First-principles data

DFT-LDA predicts that CrB-type VB (remark: doubtful: it includes the strain energy of another functional's geometry) has a formation energy per atom of -0.88 eV per atom. In experiments on it, the formation enthalpy is -138.49 kJ/mol (298 K).